{"compound": "V_O + 2 H near the m-HfO2(001)/a-SiO2 interface", "system": "0.5 Å into the monoclinic HfO2 from interface 2", "method": "HISS", "remark": "one site in one model; a metastable level in HSE06; a nearby site is lower; a lower state of another sort isn't counted; the same calculation in HSE06 missed its lab check", "+2/+1 transition energy with respect to the valence-band top of monoclinic HfO2 [eV]": 4.79}